According to PET-OMAD-S (machine-learned potential), Pt3Sb (I4/mmm) (+0.75% shear strain between [100] and [001]) has an energy relative to the unstrained cell of 0.113 meV/atom and a shear stress of 0.297 GPa.
According to HSE06@PBE, HfGeO4 (Cmmm, #65) (+1% biaxial strain in the (001) plane) has a calculated smallest direct gap of 3.515 eV.
At the PET-MAD-S 1.6+D3(BJ) (machine-learned potential) level, CuPt-type In0.5Al0.5P shows a volume of 23 Å³ per atom.
According to GGA-PBEsol, BaHfV2O7 (Imma) has a formation energy of -2.7 eV per atom.